[DFT-PBEsol] GeSnO3 in Pm-3m, lattice parameters set to GeTiO3 values: ⟨dNN⟩ = 2.079 Å, mean Sn-site bond distance (CN = 6) = 1.920 Å
[DFT-PBEsol] SnSiO4 in P2, (010)-plane biaxial strain: +2.4%, cell clamped out of plane: ⟨dNN⟩ = 1.721 Å, smallest first-neighbour distance of silicon = 1.628 Å, longest Si bond length in the first coordination shell = 1.652 Å
[DFT (r2SCAN)] In2TeSe, freestanding sheet, in-plane strain: +2.25%, biaxial: ⟨dNN⟩ = 2.768 Å, vertical distance between the top and bottom atoms = 5.320 Å, smallest first-neighbour distance of selenium = 2.716 Å, longest Se bond length in the first coordination shell = 2.716 Å
[DFT-PBEsol] TiN in Fm-3m, on the lattice of HfN: ⟨dNN⟩ = 2.251 Å, mean Ti-site bond distance (CN = 6) = 2.251 Å
[PBE+D3(BJ)] Al8Te3Se3S2 in P3m1, lattice parameters set to Ga8Te3Se3S2 values: ⟨dNN⟩ = 2.499 Å, mean Al-site bond distance (CN = 4) = 2.522 Å
[DFT-PBE] TiTaAl4 in Amm2, (010)-plane biaxial strain: +2%, cell clamped out of plane: ⟨dNN⟩ = 2.758 Å, smallest first-neighbour distance of tantalum = 2.767 Å, longest Ta bond length in the first coordination shell = 3.080 Å
[DFT-PBEsol] AsI3, freestanding sheet, in-plane strain: +2%, biaxial: ⟨dNN⟩ = 2.855 Å, vertical distance between the top and bottom atoms = 3.289 Å, smallest first-neighbour distance of arsenic = 2.855 Å, longest As bond length in the first coordination shell = 2.855 Å
[DFT-PBEsol] SnBi2Te4, freestanding sheet: ⟨dNN⟩ = 3.079 Å, vertical distance between the top and bottom atoms = 11.16 Å, unit-cell edge length a = 4.374 Å, mean Bi-site bond distance (CN = 6) = 3.143 Å
[DFT-PBE] CdZn2O3 in Imm2, lattice parameters set to MgZn2O3 values: ⟨dNN⟩ = 1.965 Å, mean Cd-site bond distance (CN = 4) = 2.153 Å
[DFT-PBEsol] HgSe in F-43m, on the lattice of HgS: ⟨dNN⟩ = 2.550 Å, mean Se-site bond distance (CN = 4) = 2.550 Å
[DFT-PBEsol] Fe5Co3PtNi in Amm2, (001)-plane biaxial strain: +2%, cell clamped out of plane: ⟨dNN⟩ = 2.493 Å, smallest first-neighbour distance of iron = 2.461 Å, longest Fe bond length in the first coordination shell = 2.665 Å
[DFT-PBEsol] CdZnS2 in Cm, under uniaxial strain of +1% in the [001] direction, other dimensions fixed: ⟨dNN⟩ = 2.378 Å, smallest first-neighbour distance of sulfur = 2.325 Å, longest S bond length in the first coordination shell = 2.526 Å